DFT results

NbWO5 [I4mm]; SevenNet-l3i5 (machine-learned potential) (remark: without LO-TO splitting); highest optical phonon frequency at Γ: 800 1/cm